{"compound": "Rb2TiF5", "space_group": "Immm", "method": "PBEsol+SOC", "total magnetic moment per atom [μB/atom]": 0.12}
{"compound": "Rh3Cu3Ni2", "space_group": "Amm2", "method": "rMS-RPBEl", "remark": "doubtful", "total magnetic moment per atom [μB/atom]": 0.39}
{"compound": "Cs2RuCl6 (1 1 0) surface", "space_group": "Fm-3m", "system": "14.3 Å film", "method": "AM05", "total magnetic moment per atom [μB/atom]": 0.22}
{"compound": "Fe3Co2Ni7", "space_group": "C2", "system": "(001) surface, 12.1 Å film", "method": "GGA-PBEsol", "total magnetic moment per atom [μB/atom]": 1.32}
{"compound": "HfVMnSi2", "space_group": "C2/m", "method": "HSE06 hybrid DFT", "total magnetic moment per atom [μB/atom]": 0.74}
{"compound": "Fe4Pt2Pd3", "space_group": "C2/m", "system": "(100) surface, 8.0 Å film", "method": "DFT-LDA", "total magnetic moment per atom [μB/atom]": 1.54}
{"compound": "RuCoNiCu2Al5", "space_group": "Amm2", "method": "optB88-vdW", "total magnetic moment per atom [μB/atom]": 0.01}
{"compound": "NpO2F2", "space_group": "R-3m", "system": "atomically thin sheet, 3 layers", "method": "HISS", "total magnetic moment per atom [μB/atom]": 0.20}
{"compound": "Co10CuNi", "space_group": "Cm", "method": "rSCAN", "total magnetic moment per atom [μB/atom]": 1.53}
{"compound": "Pu2Rh2In (1 0 0) surface", "space_group": "P4/mbm", "system": "11.1 Å film", "method": "GGA-PBEsol", "total magnetic moment per atom [μB/atom]": 2.02}
{"compound": "BaMoF6", "space_group": "R-3m", "system": "(11-20) surface, 3.7 Å film", "method": "r2SCAN+D3(BJ)-ATM", "total magnetic moment per atom [μB/atom]": 0.25}
{"compound": "Fe4Co3", "space_group": "R-3m", "system": "(0001) surface, 5.7 Å film", "method": "HSE06 hybrid DFT", "total magnetic moment per atom [μB/atom]": 2.52}
{"compound": "orthorhombic perovskite CaRuO3 (0 0 1) surface", "system": "7.9 Å film", "method": "GGA-PBEsol", "remark": "doubtful", "total magnetic moment per atom [μB/atom]": 0.21}
{"compound": "FeRh5Ga4", "space_group": "P4/mmm", "method": "AM05", "total magnetic moment per atom [μB/atom]": 0.40}
{"compound": "Co2Ni (0 0 1) surface", "space_group": "I41/amd", "system": "20.7 Å film", "method": "r2SCAN meta-GGA", "total magnetic moment per atom [μB/atom]": 1.44}
{"compound": "tetragonal rutile VO2 (1 0 0) surface", "system": "9.1 Å film", "method": "DFT-LDA", "total magnetic moment per atom [μB/atom]": 0.33}
{"compound": "Hf4VS8Se2", "space_group": "Cm", "method": "rVV10", "total magnetic moment per atom [μB/atom]": 0.07}
{"compound": "MoVPt2Se8", "space_group": "P2", "method": "DFT-LDA", "total magnetic moment per atom [μB/atom]": 0.03}
{"compound": "MnCrCo2Ge2", "space_group": "C2/m", "method": "GGA-PBEsol", "total magnetic moment per atom [μB/atom]": 0.87}
{"compound": "Cs2MoOF5 (1 0 0) surface", "space_group": "I4mm", "system": "6.4 Å film", "method": "r2SCAN meta-GGA", "total magnetic moment per atom [μB/atom]": 0.11}
{"compound": "Co3NiCu2", "space_group": "P-6m2", "system": "(11-20) surface, 6.2 Å film", "method": "HSE06 hybrid DFT", "total magnetic moment per atom [μB/atom]": 1.11}
{"compound": "SrPdMnGe2 (1 0 0) surface", "space_group": "I-4m2", "system": "4.3 Å film", "method": "LDA+SOC", "total magnetic moment per atom [μB/atom]": 0.65}
{"compound": "TaCo2Ni", "system": "(100) film, about 9 Å thick", "method": "HISS", "total magnetic moment per atom [μB/atom]": 0.71}
{"compound": "CaCoF4 (1 0 1) surface", "space_group": "I41/a", "system": "9.4 Å film", "method": "N12", "total magnetic moment per atom [μB/atom]": 0.50}
{"compound": "Pt4NiCu4 (0 0 1) surface", "space_group": "I4/mmm", "system": "3.7 Å film", "method": "DFT-LDA", "total magnetic moment per atom [μB/atom]": 0.15}
{"compound": "GdSeO3Cl", "space_group": "Pnma", "system": "(010) surface, 10.5 Å film", "method": "HSE06 hybrid DFT", "total magnetic moment per atom [μB/atom]": 1.17}
{"compound": "Fe2Pt3Al", "space_group": "Cmmm", "method": "GGA-PBEsol", "total magnetic moment per atom [μB/atom]": 1.08}
{"compound": "BaMnRuP2", "space_group": "I-4m2", "system": "(100) surface, 3.9 Å film", "method": "WC", "total magnetic moment per atom [μB/atom]": 0.70}
{"compound": "VCo2Ge", "space_group": "I4/mmm", "method": "HSE06 hybrid DFT", "total magnetic moment per atom [μB/atom]": 0.75}
{"compound": "Sc5MnCu4 (1 1 0) surface", "space_group": "P4/mmm", "system": "9.0 Å film", "method": "EV93", "total magnetic moment per atom [μB/atom]": 0.22}
{"compound": "Mn2Fe2PdNi5", "space_group": "Pmmm", "method": "PBEsol+SOC", "total magnetic moment per atom [μB/atom]": 1.42}
{"compound": "FeRu3Ga4", "space_group": "P4/mmm", "method": "r2SCAN meta-GGA", "remark": "doubtful", "total magnetic moment per atom [μB/atom]": 0.32}